Calculated properties

- NiSbS3 in C2/m: DFT (r2SCAN) ΔE$_{f}$ -0.15 eV/atom
- ZrTi3N in Cm: DFT (r2SCAN) ΔE$_{f}$ -0.81 eV/atom
- SrAu2(SO4)4 in Fddd: hybrid DFT (HSE06) ΔE$_{f}$ -1.29 eV/atom
- WMn$_{2}$ZnO$_{6}$ in R3: DFT (r2SCAN) ΔE$_{f}$ -2.04 eV/atom